DFT results

Task: estimate the r2SCAN+rVV10 result for the reaction [C5H7O2]* + Mo(NMe2)4 → NMe2* + [C5H7O2]Mo(NMe2)3* (Mo(NMe2)4 = tetrakis(dimethylamido)molybdenum) at a full inhibitor layer of acetylacetone (enol) (bound by Hacac → C5H7O2* + ½ H2; 3.4 per nm²), less one molecule per cell, on TiN(100) (clean surface) (1.78 nm² cell) (remark: an unconfirmed saddle; other bonds change too).
Answer: Bader charge on the reacting Ti atom in the transition state 1.93 e, Bader charge on the reacting O atom in the transition state -1.21 e, Bader charge on the reacting Mo atom in the transition state 2.26 e and Bader charge on the reacting N atom in the transition state -1.16 e